1. CoPt₃Ni₄ intermetallic (#123), point defect Mn_Pt (site 2 of 2), 16.7% Mn doping: r2SCAN+rVV10 electronic DOS in a window of about ±0.4 eV centered on the Fermi energy 0.928 states/eV per atom, spin polarization P close to the Fermi level -59.34 %, total magnetization of the cell 15.89 μB, highest spin moment of any atom 3.914 μB
2. Pt₂Cu intermetallic (#2), point defect Va_Cu (q = 0) (next to 2 Cu and 10 Pt), Pt-rich environment, 36 atoms per supercell: SevenNet-l3i5 (machine-learned potential) defect formation enthalpy ΔH_f 0.8 eV
3. K₂AlGaSe₄ (potassium aluminum gallium selenide) (#5): DFT (PBEsol) average volume per atom 29 Å³ per atom
4. Li3ClI2 (Imm2), (100) surface, 6.4 Å film: r2SCAN meta-GGA ionization potential (IP) 6.7 eV
5. PrCu₂Sn₂ intermetallic (#129): r2SCAN meta-GGA electronic DOS in a window of about ±0.2 eV centered on the Fermi energy 1.520 states/eV per atom, spin polarization P close to the Fermi level 73.24 %, highest spin moment of any atom 2.351 μB
6. Ba4CuAu3As4 (Imm2): MACE-MPA-0 (machine-learned potential) polycrystalline shear modulus in the Voigt-Reuss-Hill approximation 31.96 GPa, VRH Young's modulus 79.51 GPa, highest Gamma-point phonon wavenumber of the calculated cell 171.8 cm-1, alloy formation enthalpy from the P63/mmc parent compounds BaCuAs and BaAuAs 4.465 meV per atom, ν_VRH 0.244, aggregate compressional wave velocity V_P 3.538 km s⁻¹
7. Ba₈AgAs₅ (barium silver arsenide) (#82), point defect Ge_As (site 1 of 2), 20% Ge doping: DFT-LDA (remark: doubtful: differences from other cells or methods may come from unequal k-meshes, smearings or other settings) highest spin moment of any atom 0.307 μB
8. Sc₄IrPt₂Zn intermetallic (#166), point defect La_Sc (8-fold site), substitution level 1/16: HSE06 hybrid DFT ΔE_sub 1.4 eV
9. Sc₂SbTe(1 1 0) surface (#123), 14.5 Å thick film: r2SCAN+SOC (remark: doubtful: it includes the strain energy of another functional's geometry) surface energy σ 0.5 J/m^2
10. Co₂Rh₃PtNi₂ intermetallic (#8): DFT (PBEsol) net magnetic moment μ 0.8 μB/atom
11. RuNi₂Cu intermetallic (#160), (112̄0) surface, 3.8 Å thick film: HSE06 hybrid DFT spin polarization P close to the Fermi level -10.27 %, highest spin moment of any atom 1.708 μB
12. BaAg2SiSe2Te2 (Fmm2): DFT (PBEsol) E_f -0.6 eV per atom